1. trigonal Ag2ErLaSi2 [P-3m1]: PET-OMat-S (machine-learned potential) (remark: without LO-TO splitting) highest optical phonon frequency at Γ 282 cm^-1
2. orthorhombic FePt4Rh [Amm2]: PET-OMat-S (machine-learned potential) (remark: without LO-TO splitting) highest optical phonon frequency at Γ 197 cm^-1
3. rhombohedral GeMgN2 [R-3m]: SevenNet-0 (machine-learned potential) (remark: without LO-TO splitting) highest optical phonon frequency at Γ 657 cm^-1
4. trigonal Cd3STe3Zn [P3m1]: PET-OMat-S (machine-learned potential) (remark: without LO-TO splitting) highest optical phonon frequency at Γ 261 cm^-1
5. VIrRhCo [Pmmm]: GGA-PBEsol (remark: without LO-TO splitting) highest optical phonon frequency at Γ 248 cm^-1
6. triclinic C14H14B2N2O12Pt [P-1]: r2SCAN+D3(BJ) (remark: without LO-TO splitting) highest optical phonon frequency at Γ 3597 cm^-1
7. Nb10Mo [C2/m]: PET-OMat-S (machine-learned potential) (remark: without LO-TO splitting) highest optical phonon frequency at Γ 210 cm^-1
8. orthorhombic BiKNa2 [Pmmn]: PET-MAD-S 1.6 (machine-learned potential) (remark: without LO-TO splitting) highest optical phonon frequency at Γ 181 cm^-1
9. orthorhombic O4ScW [Cmmm]: GGA-PBEsol (remark: without LO-TO splitting) highest optical phonon frequency at Γ 817 cm^-1
10. orthorhombic CoFe14Pb [Cmmm]: PET-OMat-S (machine-learned potential) (remark: without LO-TO splitting) highest optical phonon frequency at Γ 343 cm^-1
11. monoclinic AgCu3Se2 [C2/m]: MACE-MPA-0 (machine-learned potential) (remark: without LO-TO splitting) highest optical phonon frequency at Γ 205 cm^-1
12. tetragonal ordered GeS0.2Se0.8 [I4/m]: PET-OMat-S (machine-learned potential) (remark: without LO-TO splitting) highest optical phonon frequency at Γ 160 cm^-1